DFT results

## Ca2Zr3N4 in R-3m
r2SCAN meta-GGA results
magnetic moment: 0.00 μ_B/atom

## CoNiP in Pnma
r2SCAN meta-GGA results
magnetic moment: 0.00 μ_B/atom

## Ba2BiTaO6 in R-3
r2SCAN meta-GGA results
magnetic moment: 0.00 μ_B/atom

## sodium hexafluorobismuthate (NaBiF₆) in R3̄
r2SCAN+rVV10 results
magnetic moment: 0.00 μ_B/atom

## HfNPZn in R3̄m
r2SCAN meta-GGA results
magnetic moment: 0.00 μ_B/atom

## ClRbSn₂Te₂ in Pmn2₁
HSE06 hybrid DFT results
magnetic moment: 0.00 μ_B/atom

## Ba₂BiInSe₅ in Cmc2₁
r2SCAN+rVV10 results
magnetic moment: 0.00 μ_B/atom

## AcBe₄CsN₄ in P4/nbm
r2SCAN+rVV10 results
magnetic moment: 0.00 μ_B/atom